DFT results

Mg2Ga2S5, two-dimensional crystal, parallel-stacked bilayer, S on top of S by HSE06+D3 → electron affinity 3.60 eV
Ca6Mg2CN (P4/mmm, no. 123), 1/1 SL by GGA-PBEsol → elastic Debye temperature 394.6 K
chromium sulfide chloride, two-dimensional crystal by r²SCAN+rVV10+SOC → largest spin moment on one atom 3.085 μB, largest orbital moment on one atom, in size 0.015 μB
Co4PdPtNi6 (P3m1), 1 + 1 superlattice by PET-OMat-S (machine-learned potential) → volume 11.8 Å³ per atom
MnFeCo2Si2 (Pmc21, no. 26), 1/1 SL by PET-OMat-S (machine-learned potential) → shear modulus (Hill average) 84.81 GPa, Young's modulus (Hill average) 216.7 GPa, highest zone-centre vibration of the computed cell 447.8 cm⁻¹, Poisson's ratio (Hill average) 0.277, longitudinal speed of sound in a polycrystal 6.357 km/s, transverse speed of sound in a polycrystal 3.528 km/s
WMoRuRh (P4mm, no. 99), 1/1 SL by LDA (remark: doubtful: it includes the strain energy of another functional's geometry) → formation energy -0.07 eV per atom
HfVNi2Ge2 (Pmm2, no. 25), 2/2 SL by GGA-PBEsol → reflectance at 589 nm 49.11 %, refractive index at 589 nm 3.649, extinction coefficient at 589 nm 2.659, refractive index at 193 nm 1.708, extinction coefficient at 193 nm 2.329
TbYCuInC (Pmmm, no. 47), 3/3 SL by HSE → magnetic moment 1.25 μB per atom